Hf2Ti3Rh (R-3m, rhombohedral), neutral Hf on the Rh site, 24 atoms per supercell
functional: DFT (PBEsol)
average displacement of first-nearest-neighbor atoms away from the defect site: 0.072 Å
maximum host-atom displacement: 0.277 Å

Fe3Pt2 (I4/mmm, tetragonal)
functional: TM
DOS within ~0.2 eV of EF: 0.792 states/eV per atom
spin polarization near EF: -61.00 %
largest local spin magnetic moment μ_spin: 3.087 Bohr magnetons

Cr4AlTe8(0 0 1) surface (F-43m, cubic), slab thickness = 11.1 Å
functional: DFT (PBEsol)
work function φ: 4.84 eV

CoNiGe (P-62m), (10-10) surface, 5.7 Å film
functional: r2SCAN+rVV10
work function φ: 4.72 eV

purple plague (AuAl2) (Fm-3m), Re substituting for Au, 1 in 16
functional: hybrid DFT (HSE06)
remark: doubtful
DOS within ~0.4 eV of EF: 0.331 states/eV per atom

Mg2B (P-3m1, trigonal)
functional: PET-MAD-S 1.6 (machine-learned potential)
B0: 60 GPa

VInO3 (R3c, rhombohedral)
functional: DFT-LDA
calculated Eg: 0.00 eV

GaAl3Sb4 (Pmm2, orthorhombic), neutral Ga on the Al site (site 1 of 2), 32 atoms per supercell, pure elements as reference
functional: hybrid DFT (HSE06)
remark: doubtful: it includes the strain energy of another functional's geometry
ΔEf: 0.08 eV

Tl2Cu2GeTe4(1 1 0) surface (Fmm2, orthorhombic), slab thickness = 8.3 Å
functional: HISS
remark: doubtful: it includes the strain energy of another functional's geometry
surface energy: 0.15 J m-2

ditantalum silicide (I4/mcm, tetragonal), substitutional Bi impurity at the Si site, 1 in every 8 substituted
functional: DFT (PBEsol)
substitutional energy: 4.91 eV

Cs4CrTe4(1 1 0) surface (I-42m, tetragonal), slab thickness = 15.9 Å
functional: BEEF-vdW
CBM depth below vacuum: 3.14 eV

CrIr5 (Cmmm, orthorhombic)
functional: DFT (PBEsol)
B0: 362 GPa

MgYSn2 (P4/mmm), neutral Sn-on-Y antisite, 32-atom cell
functional: DFT (r2SCAN)
average displacement of first-nearest-neighbor atoms away from the defect site: -0.043 Å
maximum host-atom displacement: 0.088 Å

Sc3Co2In4 (P-6, hexagonal), substitutional Rh impurity at the Co site (6-fold site), 1 in every 6 substituted
functional: PBEsol+DMFT
largest paramagnetic-state d-shell local moment at long times: 0.575 Bohr magnetons
highest instantaneous on-site magnetic moment of the d electrons: 1.462 Bohr magnetons

Sc2TiNbGe2(0 0 1) surface (P-4m2, tetragonal), slab thickness = 7.3 Å
functional: TASK
work function φ: 1.94 eV

Hf6Zr2CN7 (Pmmm, orthorhombic), neutral vacancy on the Hf sublattice (site 1 of 4), 32 atoms per supercell
functional: DFT-LDA
DOS within ~0.4 eV of EF: 0.249 states/eV per atom

Sc6RuP2 (P31m, trigonal), substitutional Ti impurity at the Sc site (11-fold site), 1 in every 18 substituted
functional: hybrid DFT (HSE06)
DOS within ~0.4 eV of EF: 0.550 states/eV per atom

Sc4Pd2HgIn (C2/m, monoclinic)
functional: LDA (VWN)
DOS within ~0.4 eV of EF: 0.887 states/eV per atom

Cu2ZnSiS3Te(0 1 0) surface (Cm, monoclinic), slab thickness = 11.3 Å
functional: hybrid DFT (HSE06)
CBM depth below vacuum: 3.56 eV

Cu4BiP10 (R3m), Sn substituting for Bi, 1 in 4
functional: hybrid DFT (HSE06)
substitutional energy: -0.86 eV

Li2ThBr6 (P-31m, trigonal), ultrathin sheet, 2 monolayers
functional: r2SCAN+D3(BJ)
average nearest-neighbor distance: 2.771 Å
z_max − z_min of the atomic positions: 9.493 Å
mean interlayer distance: 6.366 Å

SnGeTe3 (P-31m), neutral Sn-on-Ge antisite, 30-atom cell, from the pure elements
functional: r2SCAN+rVV10
ΔEf: 0.00 eV

Hf2TiCN2 (P-3m1, trigonal), neutral N on the C site, 24 atoms per supercell, pure elements as reference
functional: PET-MAD-S 1.6 (machine-learned potential)
ΔEf: -1.58 eV

Sc4N2Se3(0 1 0) surface (C2/m, monoclinic), slab thickness = 5.5 Å
functional: DFT (PBEsol)
IP: 4.26 eV